Calculated properties

gaseous Cr(C6H6)(CO)2⁻, doublet, anion of: (benzene)dicarbonylchromium by ωB97X-D3(BJ) -> shortest Cr–C bond length (central atom to ligand) 1.833 Å, longest center-to-ligand Cr–C distance 2.166 Å, C–Cr–C angle 85 deg, C-Cr-C6H6 angle 135 degrees